Computed values

DFT-r2SCAN predicts that Rb2K2Sr3CaAs4 in Fmm2 has a formation enthalpy of -0.99 eV atom⁻¹.
DFT-r2SCAN gives BiSr₂Cl in R3̄m a formation enthalpy of -1.69 eV atom⁻¹.
PET-MAD-S 1.6 (machine-learned potential) predicts that Ti₃WTa₂ in Amm2 has a formation enthalpy of 0.02 eV atom⁻¹.
SevenNet-0 (machine-learned potential) gives BaRhAs2 in R-3m (remark: doubtful: it relaxed to a cell whose proportions differ from the given one's by over 8%) a formation enthalpy of -0.76 eV atom⁻¹.
LAK predicts that MgSiPAs in I212121 (remark: doubtful: it includes the strain energy of another functional's geometry) has a formation enthalpy of -0.44 eV atom⁻¹.
PET-OMat-S (machine-learned potential) gives Al₄Ti₅Y in P4/mmm a formation enthalpy of -0.24 eV atom⁻¹.
DFT-HSE06 gives Zr6PtAg in Pm-3 a formation enthalpy of -0.30 eV atom⁻¹.
r²SCAN+rVV10 gives TiRu7 in Fm-3m a formation enthalpy of -0.07 eV atom⁻¹.
SevenNet-0 (machine-learned potential) gives HgZn₂O₃ in R3̄m a formation enthalpy of -0.98 eV atom⁻¹.
WC gives ordered Mg₀.₂Cd₀.₄Zn₀.₄S in Imm2 a formation enthalpy of -0.84 eV atom⁻¹.
DFT-r2SCAN predicts that Ni₂CoMnTe₈ in C2/m (remark: not the ground state; doubtful: it includes the strain energy of another functional's geometry) has a formation enthalpy of -0.24 eV atom⁻¹.
DFT-PBEsol predicts that ZnSn₂PbSe₂S₂ in Cm has a formation enthalpy of -0.49 eV atom⁻¹.